formula  space group  case  theory  remark  lowest resonant phonon-scattering frequency, sharp or broad, from the scattering phase shifts [THz]
C (carbon)  Fd-3m, no. 227  indium at a substitutional site, charge state -1  HSE06 (partly with r2SCAN force constants) + T-matrix  not checked against measurements; from a small supercell, whose images affect the defect strongly  6.3